DFT results

CuIn (P63/mmc), external pressure of 20 GPa by DFT-r2SCAN => D(E) averaged from about 0.2 eV below to about 0.2 eV above EF 0.384 states/eV per atom, mean carrier speed at the Fermi energy 11.22 10⁵ m/s
GaAlSb2 (I-42d) by DFT-PBEsol => formation energy per atom -0.1 eV atom⁻¹